First-principles data

hydroxylated bixbyite In<sub>2</sub>O<sub>3</sub>(111) with 3.4 bridging OH/nm², reaction O-H* + O-ZnEt* → (O)2Zn* + C2H6 (later ligand exchange; following O-H* + ZnEt2 → O-ZnEt* + C2H6; the grafted Zn is bonded to one O and one OH of the surface), 1.78 nm² cell / rev-vdW-DF2//r2SCAN+rVV10 (remark: r2SCAN+rVV10 missed its lab check on barriers; may be largely strain; the saddle covers only part of the step) / activation energy barrier (E<sub>a</sub>) 1.52 eV / backward barrier from the adsorbed products 0.49 eV
amorphous SiO<sub>2</sub> at 4.1 OH per nm² with surface O-MoOCl<sub>3</sub>* formed via O-H* + MoOCl<sub>4</sub> → O-MoOCl<sub>3</sub>* + HCl, reaction MoOCl3* + H2 → MoHCl3(OH)*, 1.45 nm² cell / r2SCAN+rVV10 (remark: not checked against measurements; one patch of a glass that a learned potential made; the slab has a lower form) / energy barrier with respect to the adsorbed state 2.21 eV / ΔE<sub>TS</sub> (vs. separated reactants) 2.19 eV / energy of the adsorbed products relative to the separated reactants 1.09 eV
otherwise H-covered Si(001) with a (2×1) reconstruction, reaction AsH2C(CH3)3(g) → AsHC(CH3)3* + H* (dissociative adsorption) at the two atoms of one dimer (bare Si and bare Si), 2.36 nm² cell / rev-vdW-DF2//r2SCAN+rVV10 (remark: r2SCAN+rVV10 missed its lab check on barriers) / activation energy with respect to the adsorbed reactant 0.40 eV / relative energy of the transition state (zero = separated reactants) -0.74 eV / backward reaction barrier 1.78 eV
OH-covered wurtzite CoO(0001) (5.7 bridging OH/nm²) as a model for the native oxide on Co, reaction O-H* + HfCl4 → O-HfCl3* + HCl, 1.40 nm² cell / optB88-vdW//r2SCAN+rVV10 (remark: r2SCAN+rVV10 missed its lab check on barriers; includes a rearrangement of the surface; other bonds change too; the products lie above the transition state; the saddle covers only an earlier part of the step; the saddle covers only part of the step; this method nearly closes the oxide's gap) / energy barrier with respect to the adsorbed state 0.63 eV
OH-terminated amorphous InGaZnO<sub>4</sub> (6.9 OH nm⁻²), reaction OH* + aniline → NHPh* + H2O, 1.16 nm² cell / rev-vdW-DF2//r2SCAN+rVV10 (remark: r2SCAN+rVV10 missed its lab check on barriers; one patch of a glass that a learned potential made; the slab has a lower form) / energy barrier with respect to the adsorbed state 0.57 eV / ΔE<sub>TS</sub> (vs. separated reactants) -0.41 eV
Ge(100)-(2×1):H, one H per surface dimer atom, reaction Ge-H* + AlMe3 → Ge-AlMe2* + CH4 (ligand exchange on a hydrogen-ended surface), 1.28 nm² cell / RPBE//r2SCAN+rVV10 (remark: not checked against measurements) / activation energy with respect to the adsorbed reactant 0.69 eV / relative energy of the transition state (zero = separated reactants) 0.99 eV / backward barrier from the adsorbed products 1.44 eV / E<sub>a</sub>,overall incl. desorption (largest energy increase from any state to a later one) 0.99 eV
bare W(110), reaction SiMe2(nOct)(NMe2) → C12H28NSi* + H* (by C-H scission; SiMe2(nOct)(NMe2) = (dimethylamino)dimethyl(octyl)silane), 1.48 nm² cell / r2SCAN+rVV10 (remark: this method missed its lab check on barriers; crowded by its periodic images) / energy barrier with respect to the adsorbed state 0.31 eV / ΔE<sub>TS</sub> (vs. separated reactants) -1.95 eV
clean C54-TiSi<sub>2</sub>(001), reaction HfCpCl3 → HfCl3* + C5H5* (HfCpCl3 = trichloro(cyclopentadienyl)hafnium), 1.57 nm² cell / rev-vdW-DF2//r2SCAN+rVV10 (remark: r2SCAN+rVV10 missed its lab check on barriers; a higher saddle may lie on the way; includes a rearrangement of the surface; other bonds change too; the slab has a lower form) / energy barrier with respect to the adsorbed state 0.34 eV
bare Cu(111), reaction C2H5* + H2 → C2H6 + H* at a full inhibitor layer of iodoethane (bound by EtI → C2H5* + I*; 2.7 per nm²), 1.48 nm² cell / r2SCAN+rVV10 (remark: this method missed its lab check on layers' densities and losses) / energy barrier with respect to the adsorbed state 0.54 eV / ΔE<sub>TS</sub> (vs. separated reactants) 0.50 eV / largest barrier from a minimum on the path itself 0.84 eV / energy of the adsorbed products relative to the separated reactants -1.34 eV / E(separated products) − E(separated reactants) -0.98 eV / energy cost of desorbing the volatile by-product 0.36 eV
clean Si(001)-(2×1) with one top-layer As neighbour that is not bonded to the reaction site, at the nearest like site, reaction SiH3CH3(g) → SiH2CH3* + H* (dissociative adsorption) at the two atoms of one dimer (bare Si and bare Si), 2.36 nm² cell / rev-vdW-DF2//r2SCAN+rVV10 (remark: r2SCAN+rVV10 missed its lab check on barriers) / activation energy with respect to the adsorbed reactant 0.32 eV / relative energy of the transition state (zero = separated reactants) -0.16 eV / backward reaction barrier 2.00 eV
bare Mo(110), reaction Mo(NMe2)4 → C8H23MoN4* + H* (by C-H scission; Mo(NMe2)4 = tetrakis(dimethylamido)molybdenum) at a full inhibitor layer of butanethiol (bound by BuSH → C4H9S* + ½ H2; 5.9 per nm²), less one molecule per cell,, 1.54 nm² cell / r2SCAN+rVV10 (remark: not checked against measurements; a higher saddle may lie on the way; an unconfirmed saddle; its electronic state is in doubt) / energy barrier with respect to the adsorbed state 3.26 eV
β-Si3N4(0001) with 6.0 OH and 6.0 NH per nm², reaction O-H* + MoO2(acac)2 → O-MoO(OH)(acac)2* (MoO2(acac)2 = bis(acetylacetonato)dioxomolybdenum), 1.50 nm² cell / rev-vdW-DF2//r2SCAN+rVV10 (remark: r2SCAN+rVV10 missed its lab check on barriers; a higher saddle may lie on the way; an unconfirmed saddle; the slab has a lower form) / energy barrier with respect to the adsorbed state 1.24 eV / ΔE<sub>TS</sub> (vs. separated reactants) 0.03 eV
amorphous HfO2 with 6.7 OH per nm², reaction [I]* + Hf(NMe2)4 → NMe2* + [I]Hf(NMe2)3 (Hf(NMe2)4 = tetrakis(dimethylamido)hafnium) at a full inhibitor layer of iodoethane (bound by EtI → C2H5* + I*; 1.7 per nm²), 1.19 nm² cell / ωB97M-V//r2SCAN+rVV10 (remark: not checked against measurements; crowded by its periodic images; from a constrained structure, not a true saddle; one patch of a glass that a learned potential made; the constraint may raise the top) / energy barrier with respect to the adsorbed state 0.49 eV
clean Si(001)-2×1 with one Sn atom just underneath the site, reaction BH3(g) → BH2* + H* (dissociative adsorption) at the two atoms of one dimer (bare Si and bare Si), 2.36 nm² cell / HSE06-D3(BJ)//r2SCAN+rVV10 (remark: r2SCAN+rVV10 missed its lab check on barriers) / activation energy with respect to the adsorbed reactant 0.08 eV / relative energy of the transition state (zero = separated reactants) -2.03 eV / backward reaction barrier 0.02 eV
fluorinated (-111) facet of m-ZrO<sub>2</sub> carrying 18.0 F per square nanometre, ligand transfer F* + AlCl3 → Cl* + AlFCl2, which hands Cl to a top Zr atom (originally bonded to 5 F and 3 O), 1.33 nm² cell / ωB97M-V//r2SCAN+rVV10 (remark: r2SCAN+rVV10 missed its lab check on barriers; a higher saddle may lie on the way; the starting site has a lower form; the surface is metastable, as it has a lower form) / reaction barrier with respect to the adsorbed reactant 0.72 eV / apparent activation barrier relative to the separated reactants -0.84 eV / backward barrier from the adsorbed product state 0.00 eV / E<sub>a</sub>,overall (largest rise from any state to a later one, incl. desorption) 1.73 eV
clean TiN (100) facet, reaction Et2S → C2H5S* + C2H5* (Et2S = diethyl sulfide), 1.16 nm² cell / r2SCAN+rVV10 (remark: this method missed its lab check on barriers) / energy barrier with respect to the adsorbed state 1.08 eV / ΔE<sub>TS</sub> (vs. separated reactants) 0.01 eV